Relaxed structures from a DFT study of a neutral Si atom on C's site in H-covered diamond(111)

They can include metastable forms and reference structures, such as a clean host or a free molecule. Learned potentials proposed many of the starting structures, and made any amorphous part.

A slab (C191H32Si), relaxed in r2SCAN+rVV10 with the first 48 atoms held:
224
Lattice="10.0618 0 0 -5.0309 8.7138 0 0 0 25" pbc="T T F"
H 1.258 0.726 6
H 3.773 0.726 6
H 6.289 0.726 6
H 8.804 0.726 6
H 0 2.905 6
H 2.515 2.905 6
H 5.031 2.905 6
H 7.546 2.905 6
H -1.258 5.083 6
H 1.258 5.083 6
H 3.773 5.083 6
H 6.289 5.083 6
H -2.515 7.261 6
H 0 7.261 6
H 2.515 7.261 6
H 5.031 7.261 6
C 1.258 0.726 7.08
C 3.773 0.726 7.08
C 6.289 0.726 7.08
C 8.804 0.726 7.08
C 0 2.905 7.08
C 2.515 2.905 7.08
C 5.031 2.905 7.08
C 7.546 2.905 7.08
C -1.258 5.083 7.08
C 1.258 5.083 7.08
C 3.773 5.083 7.08
C 6.289 5.083 7.08
C -2.515 7.261 7.08
C 0 7.261 7.08
C 2.515 7.261 7.08
C 5.031 7.261 7.08
C 0 0 7.594
C 2.515 0 7.594
C 5.031 0 7.594
C 7.546 0 7.594
C -1.258 2.179 7.594
C 1.258 2.179 7.594
C 3.773 2.179 7.594
C 6.289 2.179 7.594
C -2.515 4.357 7.594
C 0 4.357 7.594
C 2.515 4.357 7.594
C 5.031 4.357 7.594
C -3.773 6.535 7.594
C -1.258 6.535 7.594
C 1.258 6.535 7.594
C 3.773 6.535 7.594
C 0 0 9.133
C 2.515 0 9.134
C 5.031 0 9.133
C 7.546 0 9.133
C -1.258 2.178 9.133
C 1.258 2.179 9.134
C 3.773 2.179 9.134
C 6.288 2.178 9.133
C -2.515 4.357 9.133
C 0 4.357 9.134
C 2.515 4.357 9.134
C 5.031 4.357 9.134
C -3.773 6.536 9.133
C -1.258 6.536 9.134
C 1.258 6.535 9.133
C 3.773 6.535 9.133
C 0 1.452 9.647
C 2.515 1.453 9.648
C 5.031 1.452 9.647
C 7.546 1.452 9.646
C -1.257 3.63 9.647
C 1.258 3.631 9.648
C 3.773 3.631 9.648
C 6.288 3.63 9.647
C -2.515 5.809 9.646
C 0.001 5.809 9.647
C 2.515 5.809 9.647
C 5.03 5.809 9.647
C -3.773 7.988 9.647
C -1.258 7.988 9.647
C 1.258 7.988 9.646
C 3.773 7.988 9.646
C 0 1.453 11.188
C 2.515 1.453 11.19
C 5.03 1.453 11.188
C 7.546 1.452 11.186
C -1.257 3.63 11.187
C 1.258 3.63 11.19
C 3.772 3.63 11.19
C 6.288 3.63 11.187
C -2.515 5.809 11.185
C 0.001 5.809 11.187
C 2.515 5.809 11.188
C 5.03 5.809 11.187
C -3.773 7.989 11.187
C -1.258 7.989 11.187
C 1.258 7.988 11.186
C 3.773 7.988 11.186
C 1.258 0.728 11.703
C 3.773 0.728 11.703
C 6.289 0.726 11.7
C 8.804 0.726 11.7
C 0.001 2.904 11.703
C 2.515 2.905 11.706
C 5.03 2.904 11.703
C 7.546 2.904 11.7
C -1.257 5.083 11.698
C 1.259 5.082 11.703
C 3.772 5.082 11.703
C 6.288 5.083 11.698
C -2.515 7.262 11.698
C 0.001 7.262 11.7
C 2.515 7.261 11.7
C 5.03 7.262 11.7
C 1.258 0.728 13.245
C 3.773 0.728 13.245
C 6.289 0.726 13.239
C 8.804 0.726 13.239
C 0.001 2.904 13.245
C 5.03 2.904 13.245
C 7.546 2.904 13.239
C -1.258 5.083 13.236
C 1.259 5.082 13.245
C 3.772 5.082 13.245
C 6.288 5.083 13.236
C -2.515 7.262 13.236
C 0 7.262 13.239
C 2.515 7.261 13.239
C 5.03 7.262 13.239
C 2.515 2.905 13.251
C -2.515 4.357 13.748
C -3.773 6.535 13.748
C -1.258 6.535 13.748
C 0 0.001 13.753
C 2.515 -0.001 13.753
C 5.031 0.001 13.753
C 7.546 0 13.752
C -1.257 2.178 13.754
C 1.26 2.18 13.767
C 3.771 2.18 13.767
C 6.288 2.178 13.753
C -0.001 4.357 13.753
C 2.515 4.355 13.767
C 5.031 4.357 13.753
C 1.259 6.535 13.754
C 3.772 6.535 13.753
C 5.032 0 15.293
C 7.546 0 15.292
C 10.061 0 15.293
C 1.258 2.179 15.319
C 3.773 2.179 15.319
C 6.29 2.178 15.293
C 8.803 2.178 15.293
C -2.515 4.358 15.284
C -0.003 4.359 15.292
C 2.515 4.356 15.319
C 5.034 4.359 15.292
C -3.772 6.535 15.284
C -1.258 6.535 15.284
C 1.258 6.536 15.293
C 3.773 6.536 15.293
C -2.515 8.71 15.292
C 2.515 1.441 15.831
C -0.002 1.451 15.813
C 5.033 1.451 15.813
C 7.546 1.451 15.804
C -1.263 3.632 15.8
C 1.248 3.637 15.831
C 3.783 3.637 15.831
C 6.294 3.632 15.8
C -2.515 5.809 15.797
C -0.004 5.813 15.8
C 2.515 5.812 15.813
C 5.034 5.813 15.8
C -3.775 7.983 15.8
C -1.256 7.983 15.8
C 1.259 7.988 15.804
C 3.772 7.988 15.804
C -1.285 3.632 17.344
C 6.316 3.632 17.344
C -2.515 5.809 17.345
C -0.015 5.832 17.344
C 5.046 5.832 17.344
C -3.785 7.964 17.344
C -1.246 7.964 17.344
C 2.515 1.321 17.382
C -0.009 1.447 17.358
C 5.04 1.447 17.358
C 7.546 1.452 17.351
C 1.144 3.697 17.382
C 3.887 3.697 17.382
C 2.515 5.82 17.358
C 1.258 7.988 17.351
C 3.773 7.988 17.351
C 1.236 0.667 17.847
C 3.795 0.667 17.847
C 6.294 0.723 17.84
C 8.799 0.723 17.84
C -0.062 2.915 17.847
C 5.092 2.915 17.848
C 7.546 2.909 17.831
C -1.266 5.088 17.832
C 1.218 5.131 17.847
C 3.813 5.131 17.847
C 6.297 5.088 17.832
C -2.515 7.252 17.832
C -0.004 7.259 17.831
C 2.515 7.267 17.84
C 5.035 7.259 17.831
Si 2.515 2.905 18.178
H 6.298 0.721 18.944
H 8.795 0.721 18.944
H 7.546 2.914 18.936
H -1.265 5.087 18.937
H 6.296 5.087 18.937
H -2.515 7.253 18.937
H -0.008 7.257 18.936
H 2.515 7.272 18.944
H 5.039 7.257 18.936
H 1.21 0.638 18.953
H 3.821 0.638 18.953
H -0.1 2.907 18.953
H 5.131 2.907 18.953
H 1.205 5.169 18.953
H 3.825 5.169 18.953
H 2.515 2.904 19.667

A slab (C191H32Si), relaxed in r2SCAN+rVV10 with the first 48 atoms held:
224
Lattice="10.0618 0 0 -5.0309 8.7138 0 0 0 25" pbc="T T F"
H 1.258 0.726 6
H 3.773 0.726 6
H 6.289 0.726 6
H 8.804 0.726 6
H 0 2.905 6
H 2.515 2.905 6
H 5.031 2.905 6
H 7.546 2.905 6
H -1.258 5.083 6
H 1.258 5.083 6
H 3.773 5.083 6
H 6.289 5.083 6
H -2.515 7.261 6
H 0 7.261 6
H 2.515 7.261 6
H 5.031 7.261 6
C 1.258 0.726 7.08
C 3.773 0.726 7.08
C 6.289 0.726 7.08
C 8.804 0.726 7.08
C 0 2.905 7.08
C 2.515 2.905 7.08
C 5.031 2.905 7.08
C 7.546 2.905 7.08
C -1.258 5.083 7.08
C 1.258 5.083 7.08
C 3.773 5.083 7.08
C 6.289 5.083 7.08
C -2.515 7.261 7.08
C 0 7.261 7.08
C 2.515 7.261 7.08
C 5.031 7.261 7.08
C 0 0 7.594
C 2.515 0 7.594
C 5.031 0 7.594
C 7.546 0 7.594
C -1.258 2.179 7.594
C 1.258 2.179 7.594
C 3.773 2.179 7.594
C 6.289 2.179 7.594
C -2.515 4.357 7.594
C 0 4.357 7.594
C 2.515 4.357 7.594
C 5.031 4.357 7.594
C -3.773 6.535 7.594
C -1.258 6.535 7.594
C 1.258 6.535 7.594
C 3.773 6.535 7.594
C 0 0 9.133
C 2.515 0 9.134
C 5.031 0 9.133
C 7.546 0 9.133
C -1.258 2.179 9.134
C 1.258 2.178 9.134
C 3.773 2.178 9.134
C 6.289 2.178 9.134
C -2.515 4.357 9.133
C 0 4.357 9.134
C 2.515 4.357 9.133
C 5.031 4.357 9.134
C -3.773 6.535 9.134
C -1.258 6.535 9.134
C 1.258 6.535 9.133
C 3.773 6.535 9.133
C 0 1.452 9.647
C 2.515 1.452 9.647
C 5.031 1.452 9.647
C 7.546 1.452 9.647
C -1.258 3.631 9.647
C 1.258 3.631 9.647
C 3.773 3.631 9.647
C 6.289 3.631 9.647
C -2.515 5.809 9.647
C 0 5.809 9.647
C 2.515 5.809 9.646
C 5.031 5.809 9.647
C -3.773 7.988 9.647
C -1.258 7.988 9.647
C 1.258 7.988 9.646
C 3.773 7.988 9.646
C 0 1.452 11.187
C 2.515 1.452 11.189
C 5.031 1.452 11.187
C 7.546 1.452 11.188
C -1.258 3.631 11.187
C 1.258 3.631 11.187
C 3.773 3.631 11.187
C 6.289 3.631 11.187
C -2.515 5.809 11.187
C 0 5.809 11.188
C 2.515 5.809 11.187
C 5.031 5.809 11.188
C -3.773 7.988 11.187
C -1.258 7.988 11.187
C 1.257 7.988 11.187
C 3.773 7.988 11.187
C 1.258 0.726 11.703
C 3.773 0.726 11.703
C 6.288 0.726 11.701
C 8.805 0.726 11.701
C 0 2.905 11.699
C 2.515 2.904 11.703
C 5.031 2.905 11.699
C 7.546 2.905 11.701
C -1.258 5.083 11.701
C 1.258 5.082 11.701
C 3.773 5.082 11.701
C 6.289 5.083 11.701
C -2.515 7.261 11.7
C 0 7.262 11.701
C 2.515 7.262 11.699
C 5.031 7.262 11.701
C 1.258 0.726 13.245
C 3.773 0.726 13.245
C 6.288 0.726 13.241
C 8.805 0.726 13.241
C -0.001 2.905 13.238
C 2.515 2.905 13.245
C 5.032 2.905 13.238
C 7.546 2.904 13.243
C -1.257 5.083 13.243
C 1.258 5.082 13.241
C 3.773 5.082 13.241
C 6.288 5.083 13.243
C -2.515 7.261 13.238
C -0.001 7.262 13.241
C 2.515 7.262 13.237
C 5.031 7.262 13.241
C 0.001 0.001 13.758
C 5.03 0.001 13.758
C 7.546 0 13.751
C -1.256 2.178 13.754
C 1.252 2.182 13.756
C 3.779 2.182 13.756
C 6.287 2.178 13.754
C -2.515 4.357 13.756
C 0.001 4.355 13.754
C 2.515 4.356 13.758
C 5.03 4.355 13.754
C -3.772 6.537 13.754
C -1.259 6.537 13.754
C 1.258 6.536 13.751
C 3.773 6.536 13.751
C -2.515 8.708 13.756
C 0 0 15.302
C 5.031 0 15.302
C 7.546 0 15.288
C -1.256 2.178 15.296
C 1.255 2.18 15.3
C 3.776 2.18 15.3
C 6.287 2.178 15.296
C -2.515 4.357 15.296
C 0.001 4.356 15.296
C 2.515 4.357 15.302
C 5.029 4.356 15.296
C -3.773 6.537 15.296
C -1.258 6.537 15.296
C 1.258 6.536 15.288
C 3.773 6.536 15.288
C -2.515 8.711 15.3
C -0.001 1.448 15.823
C 5.032 1.447 15.823
C 2.515 1.452 15.776
C 7.546 1.454 15.797
C -1.256 3.63 15.808
C 1.262 3.634 15.823
C 3.769 3.634 15.823
C 6.287 3.63 15.808
C -2.515 5.811 15.808
C -0.001 5.808 15.797
C 2.515 5.812 15.803
C 5.032 5.808 15.797
C -3.778 7.989 15.823
C -1.253 7.989 15.823
C 1.26 7.986 15.803
C 3.771 7.986 15.803
C 7.546 1.453 17.333
C -0.001 5.809 17.333
C 2.515 5.819 17.348
C 5.031 5.809 17.333
C 1.267 7.983 17.348
C 3.764 7.983 17.348
C -0.051 1.441 17.384
C 5.082 1.441 17.384
C -1.261 3.632 17.357
C 6.292 3.632 17.357
C 1.243 3.68 17.384
C 3.788 3.68 17.384
C -2.515 5.806 17.357
C -3.809 7.95 17.384
C -1.222 7.95 17.384
Si 2.515 1.452 17.617
C 6.332 0.73 17.83
C 8.761 0.73 17.83
C 7.546 2.904 17.836
C -1.257 5.083 17.836
C 1.233 5.118 17.83
C 3.798 5.118 17.83
C 6.288 5.083 17.836
C 0.018 7.222 17.83
C 5.013 7.222 17.83
C 2.516 7.262 17.834
C -0.012 2.912 17.862
C 5.043 2.912 17.862
C -2.515 7.248 17.862
C 1.049 0.606 18.02
C 3.982 0.606 18.02
C 2.515 3.146 18.02
H 6.355 0.733 18.934
H 8.738 0.733 18.934
H 7.546 2.89 18.94
H -1.245 5.09 18.94
H 1.219 5.137 18.934
H 3.812 5.137 18.934
H 6.276 5.09 18.94
H 0.027 7.201 18.934
H 5.004 7.201 18.934
H 2.516 7.262 18.938
H -0.024 2.919 18.966
H 5.055 2.919 18.966
H -2.515 7.233 18.966
H 0.846 0.489 19.092
H 4.185 0.489 19.092
H 2.515 3.38 19.092

A slab (C191H32Si), relaxed in r2SCAN+rVV10 with the first 48 atoms held:
224
Lattice="10.0618 0 0 -5.0309 8.7138 0 0 0 25" pbc="T T F"
H 1.258 0.726 6
H 3.773 0.726 6
H 6.289 0.726 6
H 8.804 0.726 6
H 0 2.905 6
H 2.515 2.905 6
H 5.031 2.905 6
H 7.546 2.905 6
H -1.258 5.083 6
H 1.258 5.083 6
H 3.773 5.083 6
H 6.289 5.083 6
H -2.515 7.261 6
H 0 7.261 6
H 2.515 7.261 6
H 5.031 7.261 6
C 1.258 0.726 7.08
C 3.773 0.726 7.08
C 6.289 0.726 7.08
C 8.804 0.726 7.08
C 0 2.905 7.08
C 2.515 2.905 7.08
C 5.031 2.905 7.08
C 7.546 2.905 7.08
C -1.258 5.083 7.08
C 1.258 5.083 7.08
C 3.773 5.083 7.08
C 6.289 5.083 7.08
C -2.515 7.261 7.08
C 0 7.261 7.08
C 2.515 7.261 7.08
C 5.031 7.261 7.08
C 0 0 7.594
C 2.515 0 7.594
C 5.031 0 7.594
C 7.546 0 7.594
C -1.258 2.179 7.594
C 1.258 2.179 7.594
C 3.773 2.179 7.594
C 6.289 2.179 7.594
C -2.515 4.357 7.594
C 0 4.357 7.594
C 2.515 4.357 7.594
C 5.031 4.357 7.594
C -3.773 6.535 7.594
C -1.258 6.535 7.594
C 1.258 6.535 7.594
C 3.773 6.535 7.594
C 0 0 9.134
C 2.515 0 9.135
C 5.031 0 9.134
C 7.546 0 9.134
C -1.258 2.178 9.133
C 1.258 2.178 9.135
C 3.773 2.178 9.135
C 6.289 2.178 9.133
C -2.516 4.357 9.13
C 0 4.357 9.133
C 2.515 4.357 9.134
C 5.031 4.357 9.133
C -3.773 6.535 9.133
C -1.258 6.535 9.133
C 1.258 6.535 9.134
C 3.773 6.535 9.134
C 0 1.452 9.647
C 2.515 1.452 9.649
C 5.031 1.452 9.647
C 7.546 1.452 9.647
C -1.259 3.631 9.644
C 1.258 3.631 9.647
C 3.773 3.631 9.647
C 6.29 3.632 9.644
C -2.516 5.808 9.644
C 0 5.809 9.647
C 2.515 5.809 9.647
C 5.031 5.809 9.647
C -3.774 7.988 9.647
C -1.257 7.988 9.647
C 1.258 7.988 9.647
C 3.773 7.988 9.648
C -0.001 1.453 11.188
C 2.515 1.452 11.192
C 5.032 1.453 11.188
C 7.546 1.452 11.189
C -1.26 3.632 11.182
C 1.257 3.632 11.188
C 3.774 3.632 11.188
C 6.291 3.632 11.182
C -2.515 5.807 11.182
C 0 5.809 11.188
C 2.515 5.809 11.189
C 5.031 5.809 11.189
C -3.774 7.986 11.188
C -1.257 7.986 11.188
C 1.258 7.988 11.189
C 3.773 7.988 11.189
C 1.257 0.726 11.705
C 3.774 0.726 11.705
C 6.289 0.726 11.703
C 8.804 0.726 11.703
C -0.007 2.909 11.694
C 2.515 2.906 11.705
C 5.037 2.908 11.694
C 7.546 2.905 11.7
C -1.258 5.083 11.7
C 1.258 5.084 11.703
C 3.773 5.083 11.703
C 6.289 5.083 11.7
C -2.515 7.254 11.694
C 0 7.261 11.703
C 2.515 7.261 11.703
C 5.03 7.261 11.703
C 1.254 0.724 13.248
C 3.777 0.724 13.248
C 6.29 0.726 13.245
C 8.803 0.726 13.245
C -0.011 2.911 13.226
C 2.515 2.909 13.248
C 5.041 2.911 13.226
C 7.546 2.905 13.242
C -1.258 5.083 13.243
C 1.257 5.084 13.245
C 3.774 5.084 13.245
C 6.289 5.083 13.242
C -2.516 7.249 13.226
C 0.001 7.26 13.245
C 2.515 7.261 13.245
C 5.03 7.26 13.245
C 1.233 2.192 13.744
C 3.798 2.193 13.744
C -2.515 8.686 13.744
C 7.546 -0.001 13.759
C 6.293 2.179 13.757
C 8.8 2.179 13.757
C -2.516 4.357 13.759
C -0.003 4.361 13.757
C 2.515 4.359 13.761
C 5.033 4.36 13.757
C -1.256 6.532 13.757
C 1.258 6.536 13.759
C 3.773 6.536 13.759
C 6.287 6.532 13.757
C 0.002 8.713 13.761
C 5.029 8.713 13.761
C 7.546 0 15.301
C 6.31 2.176 15.307
C 8.783 2.176 15.307
C 1.125 2.255 15.266
C 3.906 2.255 15.266
C -2.516 4.357 15.304
C -0.009 4.376 15.307
C 2.515 4.362 15.304
C 5.04 4.376 15.307
C -1.245 6.518 15.307
C 1.258 6.536 15.301
C 3.773 6.536 15.301
C 6.276 6.518 15.307
C -2.516 8.561 15.266
C 0.004 8.711 15.304
C 5.026 8.711 15.304
C -0.04 1.461 15.82
C 5.071 1.461 15.821
C 7.546 1.455 15.813
C -1.263 3.634 15.818
C 6.294 3.634 15.818
C 1.23 3.661 15.82
C 3.8 3.661 15.82
C -2.516 5.804 15.818
C -0.002 5.808 15.813
C 2.515 5.811 15.815
C 5.033 5.808 15.813
C -3.786 7.949 15.821
C -1.245 7.949 15.82
C 1.259 7.987 15.815
C 3.771 7.987 15.815
Si 2.515 1.452 15.916
C -0.01 1.454 17.388
C 5.041 1.454 17.388
C 7.546 1.453 17.362
C -1.261 3.633 17.367
C 1.251 3.639 17.388
C 3.78 3.639 17.388
C 6.291 3.633 17.367
C -2.515 5.806 17.367
C -0.001 5.809 17.362
C 2.515 5.811 17.364
C 5.031 5.809 17.362
C -3.777 7.978 17.388
C -1.254 7.978 17.388
C 1.259 7.987 17.364
C 3.772 7.987 17.364
C 2.515 1.452 17.69
C 6.299 0.727 17.856
C 8.794 0.726 17.856
C -0.008 2.909 17.867
C 5.039 2.909 17.867
C 7.546 2.905 17.853
C -1.258 5.083 17.853
C 1.252 5.092 17.856
C 3.778 5.092 17.856
C 6.289 5.083 17.853
C -2.516 7.252 17.867
C 0.005 7.252 17.856
C 2.515 7.262 17.851
C 5.026 7.252 17.856
C 1.214 0.701 17.969
C 3.817 0.701 17.969
C 2.515 2.955 17.968
H 6.314 0.722 18.96
H 8.779 0.722 18.96
H -0.019 2.916 18.972
H 5.049 2.915 18.972
H 7.546 2.902 18.957
H -1.256 5.084 18.957
H 1.249 5.107 18.96
H 3.782 5.107 18.96
H 6.287 5.085 18.957
H -2.515 7.24 18.972
H 0.016 7.242 18.96
H 5.014 7.242 18.96
H 2.516 7.262 18.955
H 1.041 0.601 19.058
H 3.989 0.601 19.058
H 2.516 3.155 19.058

A slab (C191H32Si), relaxed in r2SCAN+rVV10 with the first 48 atoms held:
224
Lattice="10.0618 0 0 -5.0309 8.7138 0 0 0 25" pbc="T T F"
H 1.258 0.726 6
H 3.773 0.726 6
H 6.289 0.726 6
H 8.804 0.726 6
H 0 2.905 6
H 2.515 2.905 6
H 5.031 2.905 6
H 7.546 2.905 6
H -1.258 5.083 6
H 1.258 5.083 6
H 3.773 5.083 6
H 6.289 5.083 6
H -2.515 7.261 6
H 0 7.261 6
H 2.515 7.261 6
H 5.031 7.261 6
C 1.258 0.726 7.08
C 3.773 0.726 7.08
C 6.289 0.726 7.08
C 8.804 0.726 7.08
C 0 2.905 7.08
C 2.515 2.905 7.08
C 5.031 2.905 7.08
C 7.546 2.905 7.08
C -1.258 5.083 7.08
C 1.258 5.083 7.08
C 3.773 5.083 7.08
C 6.289 5.083 7.08
C -2.515 7.261 7.08
C 0 7.261 7.08
C 2.515 7.261 7.08
C 5.031 7.261 7.08
C 0 0 7.594
C 2.515 0 7.594
C 5.031 0 7.594
C 7.546 0 7.594
C -1.258 2.179 7.594
C 1.258 2.179 7.594
C 3.773 2.179 7.594
C 6.289 2.179 7.594
C -2.515 4.357 7.594
C 0 4.357 7.594
C 2.515 4.357 7.594
C 5.031 4.357 7.594
C -3.773 6.535 7.594
C -1.258 6.535 7.594
C 1.258 6.535 7.594
C 3.773 6.535 7.594
C 5.031 0 9.135
C 7.546 0 9.135
C 1.258 2.179 9.134
C 3.775 2.179 9.133
C 6.289 2.178 9.135
C 8.803 2.179 9.133
C -2.517 4.358 9.132
C -0.001 4.358 9.133
C 2.516 4.358 9.133
C 5.032 4.358 9.132
C -3.773 6.534 9.132
C -1.258 6.535 9.135
C 1.258 6.536 9.135
C 3.773 6.535 9.135
C -2.515 8.712 9.133
C 5.03 8.712 9.133
C -0.002 1.451 9.645
C 2.517 1.451 9.645
C 5.031 1.452 9.649
C 7.546 1.452 9.649
C -1.262 3.633 9.642
C 1.258 3.633 9.645
C 3.778 3.633 9.642
C 6.289 3.631 9.648
C -2.516 5.809 9.648
C 0 5.81 9.649
C 2.516 5.81 9.649
C 5.031 5.809 9.648
C -3.773 7.982 9.642
C -1.257 7.987 9.649
C 1.258 7.988 9.65
C 3.773 7.987 9.649
C -0.004 1.45 11.183
C 2.519 1.45 11.183
C 5.032 1.452 11.192
C 7.545 1.452 11.192
C -1.265 3.635 11.178
C 1.258 3.635 11.183
C 3.78 3.635 11.178
C 6.289 3.631 11.192
C -2.516 5.809 11.192
C 0 5.81 11.192
C 2.516 5.81 11.192
C 5.031 5.809 11.192
C -3.773 7.98 11.178
C -1.257 7.987 11.192
C 1.258 7.988 11.193
C 3.773 7.987 11.192
C 1.258 0.708 11.682
C 3.775 0.725 11.704
C 6.289 0.726 11.707
C 8.803 0.725 11.704
C -0.016 2.914 11.682
C 2.532 2.914 11.682
C 5.032 2.905 11.704
C 7.545 2.905 11.704
C -1.259 5.084 11.704
C 1.258 5.085 11.705
C 3.774 5.084 11.704
C 6.289 5.083 11.708
C -2.515 7.26 11.704
C 0 7.262 11.707
C 2.515 7.262 11.707
C 5.031 7.26 11.704
C 1.258 0.71 13.208
C 3.776 0.725 13.25
C 8.801 0.725 13.25
C -0.014 2.913 13.208
C 2.529 2.913 13.208
C 1.258 5.086 13.25
C 6.289 0.726 13.251
C 5.032 2.904 13.251
C 7.545 2.904 13.251
C -1.258 5.084 13.251
C 3.773 5.084 13.251
C 6.289 5.083 13.253
C -2.514 7.261 13.251
C 0 7.262 13.251
C 2.515 7.262 13.251
C 5.03 7.261 13.251
C 1.258 2.178 13.593
C 3.777 2.175 13.764
C 6.289 2.178 13.766
C 8.8 2.175 13.764
C -2.515 4.356 13.768
C 0.001 4.362 13.764
C 2.514 4.362 13.764
C 5.03 4.356 13.768
C -3.773 6.536 13.768
C -1.257 6.536 13.766
C 1.258 6.537 13.766
C 3.772 6.536 13.766
C -2.51 8.712 13.764
C 0.002 8.713 13.766
C 2.514 8.713 13.766
C 5.026 8.712 13.764
Si 1.258 2.178 15.324
C 3.814 2.168 15.326
C 6.289 2.176 15.315
C 8.763 2.168 15.326
C -2.517 4.358 15.314
C -0.011 4.397 15.326
C 2.527 4.397 15.326
C 5.032 4.358 15.313
C -3.773 6.534 15.314
C -1.255 6.537 15.315
C 1.258 6.541 15.312
C 3.771 6.537 15.315
C -2.486 8.684 15.326
C 0.005 8.711 15.312
C 2.51 8.711 15.312
C 5.001 8.684 15.326
C 5.054 1.453 15.828
C 7.523 1.453 15.828
C -1.263 3.634 15.835
C 3.778 3.634 15.835
C 6.289 3.631 15.826
C -2.516 5.809 15.826
C -0.012 5.829 15.828
C 2.528 5.829 15.828
C 5.031 5.809 15.826
C -3.773 7.982 15.835
C -1.247 7.967 15.828
C 1.258 7.988 15.825
C 3.763 7.967 15.828
C -0.145 1.369 15.905
C 2.66 1.369 15.905
C 1.258 3.798 15.905
C -0.034 1.433 17.437
C 2.55 1.433 17.437
C 5.038 1.451 17.386
C 7.539 1.451 17.386
C -1.262 3.633 17.384
C 3.777 3.633 17.384
C 6.289 3.632 17.375
C 1.258 3.67 17.437
C -2.516 5.809 17.375
C -0.002 5.817 17.386
C 2.518 5.817 17.386
C 5.032 5.809 17.375
C -3.773 7.983 17.384
C -1.252 7.982 17.386
C 1.258 7.988 17.377
C 3.768 7.982 17.386
C 1.258 0.714 17.892
C 3.799 0.712 17.913
C 6.289 0.726 17.869
C 8.779 0.712 17.913
C -0.011 2.911 17.892
C 2.526 2.911 17.892
C 5.036 2.906 17.868
C 7.542 2.906 17.868
C -1.261 5.086 17.868
C 1.258 5.112 17.913
C 3.777 5.087 17.868
C 6.289 5.083 17.861
C -2.514 7.257 17.868
C 0 7.262 17.869
C 2.515 7.262 17.869
C 5.03 7.257 17.868
H 1.258 0.692 18.995
H 3.851 0.681 19.016
H 6.288 0.72 18.974
H 8.726 0.681 19.016
H -0.03 2.922 18.995
H 2.545 2.922 18.995
H 5.04 2.91 18.972
H 7.537 2.911 18.972
H -1.268 5.088 18.972
H 3.783 5.088 18.972
H 6.289 5.083 18.965
H 1.258 5.174 19.016
H -2.516 7.25 18.972
H 0.005 7.265 18.974
H 2.51 7.264 18.974
H 5.031 7.25 18.972
